Calculated properties

Task: estimate the rev-vdW-DF2 result for the step Ru(CH2C(CH)CH2)* → Ru* + CH2C(CH)CH2* on the Al/Ru-terminated RuAl(110) surface (remark: the barrier may be far too high, as the path may not begin at the reactant's lowest pose).
Answer: r(Ru···C) of the scissile bond in the transition structure 3.01 Å, imaginary frequency of the transition state (magnitude, rigid slab) 119 cm-1, net atomic Bader charges summed over the adsorbate in the transition state -1.44 e and ZPE(TS) − ZPE(reactant state) 0.00 eV